Calculations on the (100) surface of Sn₂CuPdLa (P2₁/m) (9.1-Å-thick slab) with r²SCAN yield a vacuum work function of 4.1 eV.
With r²SCAN, we obtain for a neutral Ag interstitial in BaAg12 (C2/m) (26-atom cell) a DOS within ~0.4 eV of EF of 0.273 states/eV per atom.
Calculations on the (001) surface of InAg₂ (Pnma) (13.2-Å-thick slab) with HISS yield a theoretical electronic band gap of 0.0 eV.
With rMS-RPBEl, we obtain for In₂CoTe₄ (C2) a theoretical electronic band gap of 0.0 eV.
With HSE06, we obtain for a barium substitutional on strontium (BaSr) (3-fold site) in AgSr₂ (C2/m) (1 in every 24 substituted) a DOS within ~0.4 eV of EF of 0.692 states/eV per atom.
Calculations on the (112̄0) surface of ZnRbP (P6̄m2) (10.1-Å-thick slab) with HSE06 yield a surface energy γ of 0.4 J m⁻².
Calculations on the (100) surface of NbEuNaKO₅ (P4/nmm) (8.5-Å-thick slab) with HSE06 (remark: doubtful: it includes the strain energy of another functional's geometry) yield a surface energy γ of 0.7 J m⁻².
With PBEsol, we obtain for beta-quartz GeO2 (P6222) a highest phonon frequency at q = 0 for the cell used in the calculation of 1005 cm⁻¹.
Calculations on a neutral cadmium-on-mercury antisite defect (CdHg) (next to 3 S and 1 Te) in Hg₂Cd₂S₃Te (Pm) (32-atom host supercell, chemical potentials taken from the elemental phases) with PET-OMat-S (machine-learned potential) yield a formation energy of -0.9 eV.
With r²SCAN, we obtain for a neutral lanthanum interstitial (Laᵢ) in Ni₄La₂P₃ (I4̄m2) (36-atom host supercell, chemical potentials taken from the elemental phases) a formation energy of 2.1 eV.
Calculations on the (100) surface of PtTi₂ (I4/mmm) (7.8-Å-thick slab) with rev-vdW-DF2 (remark: doubtful: it includes the strain energy of another functional's geometry) yield a surface energy γ of 2.5 J m⁻².
Calculations on Ge substituting for B (site 1 of 2) in Ga2AlB2As5 (Cm) (1 in 12) with LDA (remark: doubtful) yield a theoretical widest gap in the density of states around EF of 0.385 eV.
With HISS, we obtain for a neutral O interstitial in KTl (Cmce) (24-atom cell) a theoretical widest gap in the density of states around EF of 0.484 eV and a theoretical E_LUMO − E_HOMO of 0.484 eV.
Calculations on the (010) surface of SnTl₂HgI₄ (C2/m) (11.6-Å-thick slab) with HSE06 yield a mean nearest-neighbour distance of 3.238 Å, a film thickness measured between the outermost atomic centers of 9.508 Å and a smallest interatomic separation of 2.959 Å.
With PBEsol, we obtain for MgCa₂PAs (Cmc2₁) an isotropic aggregate VS of 3.305 km s⁻¹ and a Debye temperature (elastic) of 378.7 K.
With r²SCAN, we obtain for Cd₂CaCs₂S₄ (C2/m) a lattice constant a of 16.05 Å, a unit-cell edge length b of 4.238 Å and a c-axis lattice parameter of 8.144 Å.
Calculations on Pd₃Pt₃S₁₁Cl (Cm) (small pair separation) with MACE-MPA-0 (machine-learned potential) (remark: doubtful: it includes the strain energy of another functional's geometry) yield a pairwise interaction energy ΔE_int (positive = repulsive) of 0.227 eV.
Calculations on a vanadium substitutional on tungsten in WTa₂Hf₂C₅ (R3̄m) (1 in every 4 substituted) with r²SCAN yield a DOS within ~0.4 eV of EF of 0.278 states/eV per atom.
With r²SCAN+D3(BJ), we obtain for a two-dimensional (2D) nanosheet of PtHf₄S₁₀ (C2/m) (1L) a formation enthalpy of -1.5 eV/atom.
Calculations on the (112̄0) surface of IrTiGe (P6̄m2) (10.6-Å-thick slab) with MACE-MPA-0 (machine-learned potential) yield a surface energy γ of 1.9 J m⁻².
Calculations on the (112̄0) surface of Al₂VHf₃C₂ (P3m1) (6.3-Å-thick slab) with HSE06 (remark: doubtful: it includes the strain energy of another functional's geometry) yield a surface energy γ of 2.3 J m⁻².
With HSE06, we obtain for the (112̄0) surface of ZrHf₃CN₂ (R3m) (8.0-Å-thick slab) (remark: doubtful: it includes the strain energy of another functional's geometry) a surface energy γ of 2.6 J m⁻².
Calculations on the (100) surface of LiRbO (Pnma) (9.7-Å-thick slab) with EV93 yield a VBM depth below vacuum of 1.9 eV.
Calculations on the (112̄0) surface of PdIrBaO₆ (P312) (10.5-Å-thick slab) with PBEsol yield a mean nearest-neighbour distance of 1.942 Å, a film thickness measured between the outermost atomic centers of 10.62 Å and a smallest interatomic separation of 1.722 Å.